MgSi (space group P21/m), dilute Ti impurity
functional: r²SCAN
enthalpy of solution of Ti substituting for Mg: -0.73 eV
E_sol(Ti_Mg) at the solubility limit: 0.91 eV
volume change per Ti atom substituting for Mg: -10.1 Å^3